crystal & space group & case & theory & remark & result \\
\hline
CdSn7O8 & Pmm2 & sheet, 2 layers & r2SCAN+rVV10 & - & mean distance to the closest neighbouring atom 2.167 Å; z_max − z_min of the atomic positions 7.107 Å; mean interlayer d-spacing 4.763 Å \\
orthorhombic Zr3AlN & Cmcm & (110) face, 6.4 Å thick & r2SCAN meta-GGA & - & mean distance to the closest neighbouring atom 2.292 Å; height difference between the highest and lowest nuclei in the film 5.190 Å; smallest interatomic separation 2.053 Å \\
orthorhombic TlFeBr4 & Pnna & (001) face, 5.1 Å thick & HSE06 hybrid DFT & not the ground state & mean distance to the closest neighbouring atom 2.502 Å; height difference between the highest and lowest nuclei in the film 4.028 Å; smallest interatomic separation 2.345 Å \\
tetragonal TiAu2 & I4/mmm & (101) face, 15.8 Å thick & r2SCAN meta-GGA & - & mean distance to the closest neighbouring atom 2.750 Å; height difference between the highest and lowest nuclei in the film 14.89 Å; smallest interatomic separation 2.654 Å \\
triclinic HfZr3Nb & P-1 & (010) face, 21.0 Å thick & r2SCAN meta-GGA & - & mean distance to the closest neighbouring atom 2.878 Å; height difference between the highest and lowest nuclei in the film 20.63 Å; smallest interatomic separation 2.670 Å \\
rhombohedral BaIrNiCu & R3m & (11-20) face, 6.3 Å thick & GGA-PBEsol & - & mean distance to the closest neighbouring atom 2.536 Å; height difference between the highest and lowest nuclei in the film 4.577 Å; smallest interatomic separation 2.356 Å \\
tetragonal Np2Pt2In & P4/mbm & (100) face, 3.8 Å thick & GGA-PBEsol & - & mean distance to the closest neighbouring atom 2.751 Å; height difference between the highest and lowest nuclei in the film 2.128 Å; smallest interatomic separation 2.742 Å \\
cubic Sc2IrAg & Fm-3m & (110) face, 6.9 Å thick & r2SCAN meta-GGA & - & mean distance to the closest neighbouring atom 2.775 Å; height difference between the highest and lowest nuclei in the film 4.687 Å; smallest interatomic separation 2.649 Å \\
orthorhombic Ca2CdSb2 & Cmc21 & (010) face, 8.6 Å thick & HSE06 hybrid DFT & - & mean distance to the closest neighbouring atom 2.967 Å; height difference between the highest and lowest nuclei in the film 6.426 Å; smallest interatomic separation 2.808 Å \\
ZrNbMn2 & Fm-3m & (110) surface, 6.5 Å film & r2SCAN meta-GGA & - & mean distance to the closest neighbouring atom 2.668 Å; height difference between the highest and lowest nuclei in the film 5.179 Å; smallest interatomic separation 2.640 Å \\
cubic Hf6In2S & Fm-3m & (111) face, 15.8 Å thick & r2SCAN meta-GGA & - & mean distance to the closest neighbouring atom 2.631 Å; height difference between the highest and lowest nuclei in the film 13.41 Å; smallest interatomic separation 2.432 Å \\
MgMn2Rh3 & P4/mmm & (110) surface, 8.5 Å film & r2SCAN meta-GGA & - & mean distance to the closest neighbouring atom 2.580 Å; height difference between the highest and lowest nuclei in the film 6.809 Å; smallest interatomic separation 2.512 Å \\